Formula & Space group & Case & Method & SS of the p-type device [mV per decade] & DIBL of the pFET [mV/V] & Channel hole mobility in the transport direction [cm2/V·s] & POP scattering rate for channel holes [per ps] \\
\hline
InS & Pnnm & carriers: holes, level: amset-hse06, length: 16, thickness: 5, oxide: 1, gates: 2, supply: 0.7, off: -8 & DFT-HSE06 & 69 & 50 & 75.9 & 61.4 \\